DFT results

| Formula | Space group | Case | Method | Remark | Result |
|---|---|---|---|---|---|
| alpha-SnS | Pnma | -0.75% biaxial strain in the (001) plane | DFT-PBEsol | doubtful: it relaxed to a cell whose proportions differ from the given one's by over 8% | strain-induced change in total energy 0.548 meV per atom; ⟨σ∥⟩ (tension positive) -0.443 GPa |
| Sr3MgO | #221 | - | LAK | - | average DOS within approximately ±0.4 eV of the Fermi level 0.607 states/eV per atom |